Computed values

compound	space group	system	functional	remark	result
Cu2In2SnSb	R3m	-	GGA-PBEsol	-	E_form 0.0 eV/atom
orthorhombic silicon diselenide (SiSe2)	Ibam, #72	-	rev-vdW-DF2	doubtful: it relaxed to a cell whose proportions differ from the given one's by over 8%	directional harmonic mean hole mass ⟨1/mh*⟩⁻¹ 1.216 mₑ
tetragonal AgCu3In5	I-4m2, #119	+4.5% shear strain between [001] and [100]	BLYP	-	DOS within ~0.2 eV of EF 0.330 states/eV per atom
monoclinic BiHg2InSr	C2/m, #12	-1% biaxial strain in the (010) plane	LAK	doubtful	DOS within ~0.2 eV of EF 0.168 states/eV per atom
orthorhombic AsHgPSr2	Cmc21, #36	-	SevenNet-0 (machine-learned potential)	doubtful: it relaxed to a cell whose proportions differ from the given one's by over 8%	lowest optical phonon frequency at Γ (imaginary shown as negative) 31.33 1/cm
Ga8TeSe4S3	P3m1	-2.4% biaxial strain in the (0001) plane, other dimensions held	HSE06+D3	-	calculated band gap 0.8 eV
Ag2O3	Fdd2	-1% biaxial strain in the (100) plane	HSE	-	calculated band gap 1.7 eV
monoclinic AgCuSe3	C2, #5	-	MS0	-	DOS within ~0.2 eV of EF 0.467 states/eV per atom
hexagonal AlTi5	P-62m, #189	-	r²SCAN	-	calculated band gap 0.0 eV
monoclinic As4S3Se2	C2/c, #15	-3.6% uniaxial strain along [100], other dimensions held	HSE06+D3(BJ)	-	electron band mass 0.51 mₑ
cubic F6RbRhSr	F-43m, #216	-	DFT-LDA	-	E_form -3.0 eV/atom
trigonal Al4As3Ga2Sb3	P3m1, #156	-	GGA-PBEsol	-	lowest optical phonon frequency at Γ (imaginary shown as negative) 32.97 1/cm
monoclinic CrHfN6Zr4	C2/m, #12	-	r²SCAN	-	bulk modulus B 166 GPa
triclinic C11H24Cl6Ga2Te2	P-1, #2	-	r2SCAN+D3(BJ)-ATM	doubtful: the cell isn't fully relaxed	V/N 13 Å³/atom
wolframite-type indium tantalate	-	+1.5% shear strain between [100] and [010]	r²SCAN	-	mean NN distance 1.965 Å; shortest bond length from Ta to its first coordination sphere 1.893 Å; distance from Ta to its farthest first-shell neighbor 2.146 Å
tetragonal AlMg8	I4/mmm, #139	-	PET-OMat-S (machine-learned potential)	-	lowest optical phonon frequency at Γ (imaginary shown as negative) 137.4 1/cm